Simulation summary

Co2Cu2Al (I4/mmm), (101) surface, 8.2 Å film | BEEF-vdW | electron work function 4.47 eV
Fe2Ir5Ni2, (001)-oriented slab, ca. 11 Å thick, in the ordered crystal's own setting, outermost Fe sites occupied by Ru | rev-vdW-DF2 | electron work function 5.49 eV
Ti2Ge (I4/mcm), (101) surface, 7.8 Å film | SCAN+rVV10 | electron work function 3.76 eV
PdNi5 (P-3m1), (10-10) surface, 8.8 Å film | r2SCAN+rVV10 | electron work function 4.70 eV
Zr4CN(110) slab (I41md), 8.1 Å slab | optB88-vdW | electron work function 3.19 eV
La2Pd2Au3(001) slab (C2/m), 6.7 Å slab | SOGGA | electron work function 4.56 eV
AlBiO4(100) slab (Cmmm), 9.7 Å slab | DFT-PBEsol | electron work function 6.96 eV
TiMoReS6 (Cm), atomically thin sheet, 1-layer slab | rVV10 | electron work function 5.61 eV
Ti2AlO5(001) slab (Cmcm), 19.3 Å slab | optPBE-vdW | electron work function 3.63 eV
Ru2RhAl3(10-10) slab (P-3m1), 10.9 Å slab | WC | electron work function 4.37 eV
Zr4CrZn3 (P4/mmm), (110) surface, 6.9 Å film | DFT (LDA) | electron work function 3.62 eV
Hf2NiSi2(010) slab (C2/m), 7.7 Å slab | vdW-DF3-opt2 | electron work function 4.52 eV
ScHf4Rh5 (P4/mmm), (110) surface, 9.2 Å film | DFT-HSE06 | electron work function 4.08 eV
Sc2CoAl3(10-10) slab (P63/mmc), 13.6 Å slab | DFT-HSE06 | electron work function 3.59 eV
Sc2Fe2CSn2 (C2/m), (010) surface, 8.4 Å film | DFT-PBEsol | electron work function 3.84 eV
Ca2Pd2Cu(100) slab (Fdd2), 7.2 Å slab | DFT-PBEsol | electron work function 3.40 eV